First-principles data

Calculations on CuZn<sub>3</sub>Ga(010) surface in Cmcm (t<sub>film</sub> = 11.5 Å) with GGA-PBEsol yield a vacuum work function of 4.27 eV.
Calculations on Fe<sub>11</sub>Si(010) surface in Cmmm (t<sub>film</sub> = 5.9 Å) with HSE yield a density of states within about 0.2 eV of the Fermi energy of 0.472 states/eV per atom, a spin polarisation near the Fermi level of -48.42 % and a maximum spin magnetic moment on a single atom of 3.155 Bohr magnetons.